Computed values

1. Ru (P63/mmc), solute Mn on the (0001) surface, unreconstructed, with the B step (close-packed, with a triangular microfacet), on the vicinal (01-19) surface with terraces 10.5 Å wide on average, between A and B steps in turn, one Mn per 8.1 Å of step, with Mn in place of a top-layer Ru atom at the step's foot: GGA-PBEsol Mn magnetic moment 1.9 Bohr magnetons
2. Mo3Al intermetallic (Pm-3n), Mn diffusion by exchange with a vacancy, occupying the Mo lattice site, associated with a missing Mo atom: optB86b-vdW on r2SCAN geometries transition-state manganese magnetic moment 1.70 Bohr magnetons
3. Rh (rhodium metal) (Fm-3m), Mn impurity on the (111) surface, substitutional Mn in the topmost Rh layer midway between close-packed steps (type B, triangular microfacet), Mn–Mn spacing 8.0 Å in the step direction, unreconstructed vicinal (332) with 12.3 Å terraces: RPBE on rescaled PBEsol geometries Mn magnetic moment 3.7 Bohr magnetons
4. Mo (Im-3m), Mn-C pair (Mn on Mo's site and interstitial C), 108-site supercell, 3.52 Å apart, sharing 2 host neighbours, C beside 6 Mo: r²SCAN (remark: the functionals find different magnetic states; this functional magnetizes the host in some of these cells, perhaps spuriously) Mn magnetic moment 3.53 Bohr magnetons, C magnetic moment 0.01 Bohr magnetons